Computed values

Within r2SCAN+rVV10 with HSE06 band edges, Fm-3m Au(111) on F-43m BeS(100), fit 2 (remark: this method failed a lab check: a barrier's change between two metals on one substrate) is found to have a φ_Bn of 2.67 eV and a φ_Bp of 1.40 eV.
an a-Ba0.5Ti0.5O0.91N0.39 gate dielectric on 4H-SiC was studied in r2SCAN with hybrid band edges (remark: a learned potential made the glass; this method failed a lab check: barrier for electrons), where its conduction band offset (barrier for electrons) equals 0.349 eV.
a Sc2C(0001) [P-3m1] contact to BaTiSi3O9(0001) [P-6c2] was studied in r2SCAN+rVV10 with HSE06 band edges (remark: this method failed a lab check: a barrier's change between two metals on one substrate), where its φ_Bn equals 0.567 eV and its φ_Bp equals 4.50 eV.
a Co(10-11) [P63/mmc] contact to Si3N4(10-10) [P31c] was studied in r2SCAN+rVV10 with HSE06 band edges (remark: this method failed a lab check: a barrier's change between two metals on one substrate), where its φ_Bn equals 4.19 eV and its φ_Bp equals 1.95 eV.
a TiB2(10-12) [P6/mmm] contact to MgO(100) [Fm-3m] was studied in r2SCAN+rVV10 with HSE06 band edges (remark: this method failed a lab check: a barrier's change between two metals on one substrate), where its φ_Bn equals 2.13 eV and its φ_Bp equals 4.56 eV.
a ScSi(010) [Cmcm] contact to BaTiO3(010) [Amm2] was studied in r2SCAN+rVV10 with HSE06 band edges (remark: this method failed a lab check: a barrier's change between two metals on one substrate), where its φ_Bn equals 0.163 eV and its φ_Bp equals 3.35 eV.
Pm-3m LaZn(100) on Fm-3m SrO(100) was studied in r2SCAN+rVV10 with HSE06 band edges (remark: this method failed a lab check: a barrier's change between two metals on one substrate), where its φ_Bn equals 1.32 eV and its φ_Bp equals 3.46 eV.
the Sb(01-12)/ML Sb2Te3 junction was studied in r2SCAN+rVV10 with HSE06 band edges (remark: this method failed a lab check: a barrier's change between two contacts, against spectra), where its φ_Bn equals -0.159 eV and its φ_Bp equals 0.893 eV.
Within r2SCAN+rVV10 with HSE06 band edges, I4/mcm Hf2Si(211) on Fm-3m CaS(100), fit 2 (remark: this method failed a lab check: a barrier's change between two metals on one substrate) is found to have a φ_Bn of 0.380 eV and a φ_Bp of 3.02 eV.
Within r2SCAN+rVV10 with HSE06 band edges, monolayer phosphorene on NbSe2 (remark: this method failed a lab check: a barrier's change between two contacts, against spectra) is found to have a φ_Bn of 1.32 eV and a φ_Bp of 0.201 eV.
Within r2SCAN+rVV10 with HSE06 band edges, an Au(100) [Fm-3m] contact to BaZrO3(100) [Pm-3m] (remark: this method failed a lab check: a barrier's change between two metals on one substrate) is found to have a φ_Bn of 1.98 eV and a φ_Bp of 2.70 eV.
Im-3m Mo(110) on I41/amd ZrSiO4(110) was studied in r2SCAN+rVV10 with HSE06 band edges (remark: this method failed a lab check: a barrier's change between two metals on one substrate), where its φ_Bn equals 1.82 eV and its φ_Bp equals 4.67 eV.